Simulation summary

| Crystal | Method | Remark | Energy barrier for migration along [1-100] of the pair formed by Ta on a Ru site and a Ru vacancy [eV] | Energy barrier for migration along [11-2-3] of the pair formed by Ta on a Ru site and a Ru vacancy [eV] |
|---|---|---|---|---|
| Ta diffusion along the symmetric tilt grain boundary of hcp Ru with boundary plane (11-22) and tilt axis [1-100] | RPBE | the same calculation in r2SCAN missed its lab check | 1.96 | 1.45 |